Simulation summary

orthorhombic CSnTh3 (No. 63)
functional: DFT-r2SCAN
Im ε_inter at ħω = 3 eV: 13
Im ε_inter at ħω = 5 eV: 6.6

BaAc2BeS5 (I4/mcm)
functional: DFT-r2SCAN
mean Bader charge on barium atoms: 1.53 e
mean Bader charge on beryllium atoms: 1.68 e
mean Bader charge on actinium atoms: 2.06 e
mean Bader charge on sulfur atoms: -1.47 e

tetragonal Ge2LaNi2 (No. 139)
functional: DFT-r2SCAN
absorption cross section per unit volume of a small sphere in water from 400 to 700 nm: 18 μm²/μm³
absorption cross section per unit volume of a small sphere in water from 700 to 1350 nm: 10 μm²/μm³

tetragonal AgBiPd14 (No. 123)
functional: DFT-r2SCAN
absorption cross section per unit volume of a small sphere in water from 400 to 700 nm: 17 μm²/μm³
absorption cross section per unit volume of a small sphere in water from 700 to 1350 nm: 3.4 μm²/μm³

monoclinic BaMn2O14Si4Sr2 (No. 5)
functional: r²SCAN+U
c-axis electron effective mass: 3.1 m_e
electron mass parallel to the b-axis: 8.5 m_e

CaFe4Sn6 (Fmm2)
functional: DFT-r2SCAN
D(E_F) with spin-orbit interaction: 0.52 per eV per atom

Sc6Zn5Ge (Cmmm)
functional: DFT-r2SCAN
plasma frequency ω_p: 2.92 eV
rms band velocity at the Fermi level: 2.71 ×10⁵ m/s
ρλ: 18.1 ×10⁻¹⁶ Ω m²
plasma frequency along the direction where it is lowest: 2.56 eV
plasma frequency along the direction where it is highest: 3.23 eV
ρλ along the most favorable axis: 16.0 ×10⁻¹⁶ Ω m²

tetragonal BaPPd2Sn (No. 129)
functional: DFT-r2SCAN
5p-projected electron count per Ba site in the occupied bands: 6.0
Ba 5p-band center vs. E_F (occupied states): -13.19 eV
4d-projected electron count per Pd site in the occupied bands: 9.3
Pd 4d-band center vs. E_F (occupied states): -3.21 eV
5s-projected electron count per Sn site in the occupied bands: 1.5
Sn 5s-band center vs. E_F (occupied states): -7.34 eV

monoclinic PdS5Ta2 (No. 12)
functional: DFT-r2SCAN
V/N: 19.2 Å^3/atom

rhombohedral La2P3 (No. 166)
functional: DFT-r2SCAN
DOS(E_F): 0.24 per eV per atom

tetragonal Au2CaY (No. 123)
functional: DFT-r2SCAN
shear elastic modulus: 25.9 GPa
Young's modulus: 68.8 GPa
transverse contraction ratio: 0.33
ρ_calc: 9.27 g/cm³
bulk modulus B: 66.9 GPa
elastic anisotropy index Aᵁ: 0.03

monoclinic Ba3InN (No. 12)
functional: r²SCAN+rVV10
elastic constant C44: 2.4 GPa
elastic constant C55: 5.0 GPa
elastic constant C66: 8.8 GPa
elastic constant C15: 1.0 GPa
elastic constant C25: 1.1 GPa
elastic constant C35: 3.1 GPa